DFT results

r²SCAN gives the (100) surface of AlAu₂Ca₂ in C2/c (14.8 Å film) a surface energy γ of 0.67 J/m^2. HSE06 predicts that the (001) surface of Hf2CrN3 in Immm (13.8 Å film) (remark: doubtful: it includes the strain energy of another functional's geometry) has a surface energy γ of 2.84 J/m^2. MACE-MPA-0 (machine-learned potential) predicts that the (001) surface of La₄OZn₂ in I4/mmm (21.8 Å film) has a surface energy γ of 0.59 J/m^2. PBEsol gives the (100) surface of Hf4CN in I41md (7.5 Å film) a surface energy γ of 2.47 J/m^2. r²SCAN gives the (001) surface of AuMg₈Rh₂ in C2/m (18.5 Å film) a surface energy γ of 1.46 J/m^2. HSE06 gives the (110) surface of Sr2Ru3O8 in C2/m (16.2 Å film) (remark: doubtful: it includes the strain energy of another functional's geometry) a surface energy γ of 0.82 J/m^2. SevenNet-l3i5 (machine-learned potential) gives the (112̄0) surface of Co₃Ni₂Rh in P3m1 (6.3 Å film) a surface energy γ of 2.48 J/m^2. r²SCAN gives the (010) surface of AlCo₂NiPt₂ in C2/m (5.5 Å film) a surface energy γ of 2.04 J/m^2. PBEsol gives the (101̄0) surface of AgCa₂ in P6̄2m (21.2 Å film) a surface energy γ of 0.59 J/m^2. r2SCAN+SOC gives the (100) surface of InAl2AsSb2 in Imm2 (10.8 Å film) (remark: doubtful: it includes the strain energy of another functional's geometry) a surface energy γ of 0.62 J/m^2. r²SCAN gives the (010) surface of Co₂CuF₈Sr in Cmmm (3.6 Å film) a surface energy γ of 0.47 J/m^2. PET-MAD-S 1.6 (machine-learned potential) predicts that the (110) surface of AgIrScZr in F4̄3m (9.3 Å film) has a surface energy γ of 1.40 J/m^2. SevenNet-0 (machine-learned potential) predicts that the (001) surface of BiO₂ in C2/c (11.9 Å film) has a surface energy γ of 0.82 J/m^2. r²SCAN predicts that the (110) surface of NiO₄Te in Imma (4.3 Å film) (remark: not the ground state) has a surface energy γ of 0.78 J/m^2. HSE06 predicts that the (11-20) surface of ZnGa4As4S in R3m (4.0 Å film) has a surface energy γ of 0.48 J/m^2. optPBE-vdW predicts that the (001) surface of Cu4MnSe4 in I-42m (5.6 Å film) (remark: doubtful: it includes the strain energy of another functional's geometry) has a surface energy γ of 0.61 J/m^2. HSE06 predicts that the (010) surface of AlTi in Pmma (13.5 Å film) (remark: doubtful: it includes the strain energy of another functional's geometry) has a surface energy γ of 1.64 J/m^2. r2SCAN+SOC predicts that the (100) surface of CaScTiPt2 in I-4m2 (13.1 Å film) has a surface energy γ of 1.40 J/m^2. HSE06 predicts that the (112̄0) surface of Lu₂MgO₆Ti in R3̄ (5.4 Å film) has a surface energy γ of 1.08 J/m^2. PBEsol gives the (010) surface of Al₅LaNi₂ in Immm (10.5 Å film) a surface energy γ of 1.71 J/m^2. r2SCAN+SOC predicts that the (100) surface of stannite Cu₂GeHgS₄ (5.5 Å film) (remark: doubtful: it includes the strain energy of another functional's geometry) has a surface energy γ of 0.63 J/m^2. HSE06 gives the (100) surface of AuCl₆CuRb₂ in I4/mmm (14.0 Å film) a surface energy γ of 0.09 J/m^2. HSE06 predicts that the (100) surface of SrCrNiP2 in I-4m2 (3.8 Å film) (remark: doubtful: it includes the strain energy of another functional's geometry) has a surface energy γ of 0.64 J/m^2. HSE06 predicts that the (110) surface of Hf₃NSi in Cmcm (12.9 Å film) (remark: doubtful: it includes the strain energy of another functional's geometry) has a surface energy γ of 2.42 J/m^2. HISS predicts that the (100) surface of Al₄InN₅ in I4̄ (14.2 Å film) (remark: doubtful: it includes the strain energy of another functional's geometry) has a surface energy γ of 3.83 J/m^2. PET-OMat-S (machine-learned potential) predicts that the (001) surface of BaGe₂In₄ in P4₂/mnm (11.2 Å film) has a surface energy γ of 0.37 J/m^2. PBEsol gives the (100) surface of Mg2ScCu in I4/mmm (11.1 Å film) a surface energy γ of 1.12 J/m^2. optB86b-vdW predicts that the (001) surface of Si₆V₂W in C222 (19.1 Å film) (remark: doubtful: it includes the strain energy of another functional's geometry) has a surface energy γ of 2.40 J/m^2. r2SCAN+SOC gives the (112̄0) surface of Ru in R3̄m (4.0 Å film) (remark: doubtful: it includes the strain energy of another functional's geometry) a surface energy γ of 3.28 J/m^2. PBEsol gives the (112̄0) surface of Ca₂Cu₃ in P3̄m1 (8.2 Å film) a surface energy γ of 0.93 J/m^2. PET-OMat-S (machine-learned potential) gives the (100) surface of RuZr₅ in C2/m (5.1 Å film) a surface energy γ of 1.35 J/m^2. r²SCAN predicts that the (10-10) surface of CaAgBi in P63mc (16.7 Å film) has a surface energy γ of 0.83 J/m^2.